r2SCAN meta-GGA predicts that Ho3FeB7 (Cmcm, No. 63) has an elastic constant C44 of 167 GPa, an elastic constant C55 of 171 GPa and an elastic constant C66 of 167 GPa.
r2SCAN meta-GGA predicts that La2MgPt2Zn3 (Cm) has a real relative permittivity (n² − k²) at 633 nm of 1.8 and an ε2 at 633 nm of 21.